First-principles data

Q: What does r²SCAN+D3(BJ) give for LaO₈V₂Y (I-4m2, No. 119)?
A: The highest Γ-point phonon frequency of the simulation cell is 913.7 cm^-1 and the ΔH_mix relative to LaVO₄ (I41/amd) and YVO₄ (I41/amd) is 17.78 meV atom⁻¹.

Q: What does PET-OMAD-S (machine-learned potential) give for CPb₈Si₇ (R3m, No. 160)?
A: The formation energy is 0.61 eV atom⁻¹.